First-principles data

formula & space group & system & theory & remark & pair interaction energy (negative = attractive) [eV] \\
\hline
Co5IrPd6 & Cm & close pair & r²SCAN+rVV10 & doubtful: it includes the strain energy of another functional's geometry & 0.052 \\
Nb2Pt2S7Br & P3m1, no. 156 & middle dopant pair & HISS & doubtful: it includes the strain energy of another functional's geometry & 1.522 \\
Y4Hf4Zn7Cd & I4/mmm & close pair & CHGNet 0.3.0 (machine-learned potential) & - & -0.039 \\
Mg3Zn18S9P2Te10 & Cm, no. 8 & distant pair & PET-OMAD-S+D3(BJ) (machine-learned potential) & doubtful: the cells may differ in a second way, such as a distortion that only some of them made, so their differences needn't come from the stated change & 0.311 \\
Hg13Bi2Se9Te6 & Cm & middle pair & PET-MAD-S 1.6 (machine-learned potential) & - & 0.431 \\
La7Pt28Al19Sn2 & P1, no. 1 & distant pair & PET-OMat-S (machine-learned potential) & - & -1.162 \\
Sr8Cu7Pd & Pmm2, no. 25 & middle dopant pair & DFT (r2SCAN) & doubtful & 0.096 \\
Ni5SbGe2S8 & P1 & close pair & hybrid DFT (HSE06) & doubtful: it includes the strain energy of another functional's geometry & -1.722 \\
Ta4Co7IrAl4 & Fd-3m, no. 227 & distant pair & DFT (r2SCAN) & doubtful & -0.016 \\
Cu10In5B5Se18Br2 & P1, no. 1 & middle dopant pair & optPBE-vdW & doubtful: it includes the strain energy of another functional's geometry & -0.997 \\
Sc7SnO12 & P1, no. 1 & pair in the close arrangement & MACE-MPA-0 (machine-learned potential) & - & 0.518 \\
Mg7CuSi4 & P-1, no. 2 & pair in the close arrangement & mBEEF & doubtful: it includes the strain energy of another functional's geometry & -0.088 \\
Cs2Fe2TeI7 & P1 & middle pair & WC & not the ground state; doubtful: it includes the strain energy of another functional's geometry & -0.655 \\
Ca3Zr3Te3S2O16 & P1, no. 1 & distant pair & rev-vdW-DF2 & doubtful: it includes the strain energy of another functional's geometry & 0.008 \\
Mg4Sc4Sn4PN11 & P1, no. 1 & distant pair & PET-OMAD-S (machine-learned potential) & - & -0.626 \\
Ba6Au3Cu9Zn2As10 & P2, no. 3 & distant pair & hybrid DFT (HSE06) & doubtful: it includes the strain energy of another functional's geometry & 0.439 \\
Ga19Sn2P15Sb6 & Cm, no. 8 & middle dopant pair & DFT (r2SCAN) & doubtful & -0.092 \\
Pd8ON15 & R-3, no. 148 & pair in the close arrangement & GAM & doubtful: it includes the strain energy of another functional's geometry & -0.785 \\
Ta3Co6AsP5 & P31m, no. 157 & middle dopant pair & PET-OMat-S (machine-learned potential) & - & -0.070 \\
Hf15B3C2N10 & Cm, no. 8 & distant pair & rev-vdW-DF2 & doubtful: it includes the strain energy of another functional's geometry & 0.018 \\
ordered In0.125Al0.125Ga0.75Sb & Pm, no. 6 & pair in the close arrangement & TPSSh & doubtful: it includes the strain energy of another functional's geometry & 0.000 \\
Cs6Pt3CP5 & P1, no. 1 & middle dopant pair & B3LYP & doubtful: it includes the strain energy of another functional's geometry & -0.454 \\
Ga8Al4As2BiSb9 & P3m1 & middle pair & PET-OMat-S (machine-learned potential) & - & -0.103 \\
Zn11CdS2Se10 & R3 & far pair & HISS & doubtful: it includes the strain energy of another functional's geometry & 0.049 \\